| Compound | Space group | System | Theory | Remark | Result |
|---|---|---|---|---|---|
| Nb3Ru5B2 | P4/mbm, #127 | after r2SCAN structural relaxation | r²SCAN | - | ballistic conductance per area (across the (001) plane) 0.387 ×10¹⁵ S/m²; ballistic conductance per area (across the (100) plane) 0.105 ×10¹⁵ S/m²; ballistic conductance per area (across the (110) plane) 0.104 ×10¹⁵ S/m²; ballistic conductance per area (across the (101) plane) 0.375 ×10¹⁵ S/m²; ballistic conductance per area (across the (111) plane) 0.363 ×10¹⁵ S/m² |
| gaseous SeI4 | - | name: selenium tetraiodide | ωB97X-D3(BJ) | - | Hirshfeld charge on the Se atom 0.29 e; least positive Hirshfeld charge on one I atom -0.25 e; most positive Hirshfeld charge on one I atom 0.10 e |
| the gas-phase reaction BMe2(CF3) → BMe(CF3) + Me | - | - | a collision-limit estimate on ωB97M(2)//PBE0-D3(BJ) | not checked against measurements | log10 of an upper bound on the high-pressure rate constant in s⁻¹ (200 °C) -32.0; log10 of an upper bound on the high-pressure rate constant in s⁻¹ (300 °C) -23.2; log10 of an upper bound on the high-pressure rate constant in s⁻¹ (400 °C) -16.9 |
| Si–O bond-breaking reaction of the OH⁻ anion with the gallium silicate cluster Si(OH)3-OGa(OH)2(H2O) in water | - | extra explicit waters: 3, etchant: 1 M, mechanism: associative | B3LYP-D4/C-PCM | this method missed its lab check; the metal has fewer neighbors than in many solids, so may react far more easily than its film; the metal may hold too few waters; forms with a further bridge, which can be much lower, were left out | Gibbs energy rise at 25 °C (between the two points that set ωB97M-V's barrier) 113.9 kJ/mol |
| amorphous Al2O3 surface with OH at an areal density of 7.2 nm⁻² | - | S atom (bonded to O of the surface; accepting 2 H bonds from O) of adsorbed atomic S, 0.90 nm⁻² coverage | HSE06 ΔSCF on r2SCAN+rVV10 geometries | not checked against measurements; one small patch, and a learned potential made the glass; the surface is metastable, as it has a lower form; at best metastable, as a reacted form is lower; less sure, as electrons probably drifted into a level that the hole pulls down | core-level S 2p3/2 binding-energy shift (relative to S bonded to 2 H in gaseous H2S) -2.61 eV |
| O-site N dopant in amorphous InGaZnO (In/Ga/Zn = 2/1/3) | - | O site, original bond lengths 1.87 Å (Ga) and 1.97, 2.02, 2.20 Å (Zn) | r²SCAN | a learned potential made the glass; not checked against measurements, and a related check on crystals missed; the RPA puts such levels lower in energy; one site in one model | transition level below conduction band (+1/-1) 0.57 eV |
| FeB-type HfSi | - | single-crystalline, (111) top surface, I ∥ [01-1], specularity parameter p = 0 at all surfaces | r2SCAN + a Boltzmann size-effect model | not checked against measurements; its bulk resistivity comes from a calculation that missed its lab check | square-wire resistivity at 295 K (5 nm wide) 82.3 μΩ cm; square-wire resistivity at 295 K (10 nm wide) 50.0 μΩ cm; square-wire resistivity at 295 K (20 nm wide) 33.5 μΩ cm |
| L12 YIn3 | - | - | TASK | not checked against measurements | product ρλ of resistivity and mean free path (constant mean free path) 11.1 ×10⁻¹⁶ Ω m² |
| pair of neutral P and Rb atoms in vacuum | - | most stable electronic state found within the spin-unrestricted approach | scalar-relativistic ωB97M-V | unlike r2SCAN's | net number of unpaired spins (0.5 Å apart) 2; net number of unpaired spins (0.6 Å apart) 0.00; net number of unpaired spins (2.2 Å apart) 0.00 |
| second transition state for Si–N bond cleavage in Si(CH3)(NH2)2-NHSiH3 (SiCN cluster model) by HF in aqueous solution | - | 3 further explicit waters, etchant at 1 mol/L, associative path; at this point: 2 H transfers | ωB97M-V/SMD//B3LYP-D4 | - | Si-N Wiberg bond order (bond to the leaving group) 0.74; intrinsic atomic orbital charge on the central Si 1.66 e; intrinsic atomic orbital charge on the leaving N -1.18 e |
| amorphous SiO2 film on amorphous InGaZnO4 | - | model's only O atom bonded to three Ga and one In in the amorphous InGaZnO4 in a stack | PBEsol on HSE06 geometries | atoms' shifts narrowly missed their lab check; one small model of the interface | initial-state O 1s binding-energy shift (relative to the mean line inside the amorphous InGaZnO4) 0.44 eV |
| H-covered Si(001)-2×1 | - | reaction Ga(CH3)3(g) + H* → Ga(CH3)2* + CH4(g) (exchange with a surface group; the two bonds swap partners) at a surface Si atom, 2.36 nm² cell | HSE06-D3(BJ)//r2SCAN+rVV10 with a CCSD(T) cluster correction | not checked against measurements | adsorption energy before reaction (negative if bound) -0.51 eV; reaction energy (from the separated reactants to the separated products) -0.96 eV; reaction energy (from the separated reactants to the adsorbed products, before desorption) -1.14 eV; desorption energy of the gaseous product 0.18 eV |
| InP(110) surface carrying 10.9 adsorbed chlorine atoms per nm², with no adsorbates beforehand | - | removal of one surface atom as InCl3(g), A = 1.47 nm² per surface cell | rev-vdW-DF2//r2SCAN+rVV10 | not checked against measurements; a rebuilt layer, which a real surface needn't reach; an upper bound | removal energy (at the easiest site found, with any ligands taken from the surface) 1.98 eV |
| the aqueous cleavage of the Si-C bond of Si(OH)3-CH2SiH3 (a cluster model of SiC or SiCO) by water | - | 1 further explicit water, in pure water, an alternative to the lowest path found, dissociative path | ωB97M-V/C-PCM//B3LYP-D4 | this method missed its lab check; rough, as a constrained structure stands in for a saddle | Gibbs energy barrier at 25 °C (largest rise from the reactants or any minimum reached first) 223.1 kJ/mol |
| bixbyite-phase Y2O3 (111) surface after fluorination (9.3 × 10¹⁴ F atoms/cm²) | - | surface F atom (bonded to 4 Y; 1.6 Å below the surface's top heavy atom) | HSE06 ΔSCF on r2SCAN+rVV10 geometries | its lab check passed, but had no case like this; one of several forms of this termination | core-level F 1s binding energy (from the vacuum level, calibrated to one measured line) 690.07 eV |
| a Ga dangling bond (backed by three N) near the interface of Al2SiO5 on GaN(0001) | - | 0.8 Å into the GaN from interface 1, the Ga face, (0001), of GaN against Al2SiO5, Fermi level at the VBM of GaN, against H2 molecules | HISS | one site in one model; not checked against measurements | formation energy from the H-passivated site (charge +1) -2.42 eV; formation energy from the H-passivated site (charge 0) 0.99 eV; formation energy from the H-passivated site (charge -1) 5.11 eV |